| crystal | symmetry | case | experiment | theory | remark | result |
|---|---|---|---|---|---|---|
| Cu2 Ge1 Te3 | Imm2 | - | Cu2 Ge1 Te3 (diamond type): density = 6.14 g/cm³ | r²SCAN | - | ρ 6.01 g/cm³; energy relative to the most stable decomposition products 12 meV atom⁻¹; atomization energy per atom 3.20 eV per atom; DOS at the Fermi level 0.16 per eV per atom |
| Y3GaS2 | C2/m | - | - | HSE | - | calculated band gap 0.00 eV |
| Bi4 O11 Ta2 | P-1 | - | - | r²SCAN | - | cell volume per atom 14.6 Å³/atom |
| Ca9Pb3O2 | P-3m1 | (10-11) surface | - | r²SCAN | may be polar | surface energy per unit area 0.91 J m-2 |
| Fe1 O5 Sb1 Sr1 | C2/c | - | - | r2SCAN+U | - | enthalpy of formation -2.18 eV per atom |
| Nd1 Pr1 Sb4 | C2/m | wavelength: 633, thickness: 10 | - | r²SCAN | - | lowest principal plasma energy 1.11 eV; intermediate-to-maximum principal plasma frequency ratio 0.76; power reflection coefficient at 633 nm 48 %; plasmonic figure of merit −ε′/ε″ at 633 nm 0.00; color coordinate L* 71; CIELAB a* 4 |
| ordered Mg₀.₂₅Zn₀.₇₅Te | I-42m | - | - | AMSET without the carriers' screening of phonons (r2SCAN's bands fitted to HSE06's, with spin-orbit coupling) | - | ratio of POP to total scattering rate for holes in the pristine crystal at T = 900 K 93 %; ratio of the maximum p-type power factor along the best axis to the worst-axis power factor at the same carrier concentration (AMSET, 900 K) 1.1; doping-optimised p-type AMSET power factor along the most favourable axis at 900 K 16.4 μW/(cm K²); p-type conductivity at p = 10¹⁹ cm⁻³ and 900 K (AMSET) 23 S/cm; AMSET-calculated mobility at 900 K for a hole concentration of 10¹⁹ cm⁻³ 14 cm²/(V s) |
| Pr2 Th3 | R-3m | - | - | r²SCAN | - | intermediate-to-maximum principal plasma frequency ratio 1; total solar absorptance of a smooth, flat surface 24 %; plasmonic figure of merit −ε′/ε″ at 1064 nm 0.38; power reflection coefficient at 1064 nm 75 %; variation of reflectance R with polarisation at 1064 nm 5 points |
| Cd1 La1 Pt1 | Cmcm | - | - | r²SCAN | - | cell volume per atom 24.6 Å³/atom |
| Lu3Pt2Ga9 | Immm | - | - | r²SCAN | - | net spin moment 0.00 μB per atom |
| SrGa2Se2S2 | Cccm | (011) surface | - | r2SCAN+rVV10 | - | ionization potential 6.42 eV |
| Zr5Al3C | P63/mcm | (11-20) surface | - | r²SCAN | - | work function Φ 4.42 eV |